Crystal; Symmetry; Theory; Maximum zone-centre phonon frequency ω_max of the modelled cell [1/cm]; Mixing energy relative to AsSe2 and SbSe2 in the C2/m structure [meV/atom]
AsSbSe4; Cm, #8; PET-MAD-S 1.6+D3(BJ) (machine-learned potential); 266.5; 6.318